We ran r2SCAN meta-GGA on GeRuO3 (Pmn21) and found that its net magnetic moment is 0.01 μB per atom.

We ran r2SCAN meta-GGA on TiMo3Sn2 (P4/mbm) and found that its net magnetic moment is 0.00 μB per atom.

When Dy$_2$PdGeO$_6$ (No. 74) is calculated with r2SCAN meta-GGA (remark: 4f moments left out), the net magnetic moment is 0.00 μB per atom.

We ran r2SCAN+rVV10 on Ca$_3$As$_2$ (No. 164) and found that its net magnetic moment is 0.00 μB per atom.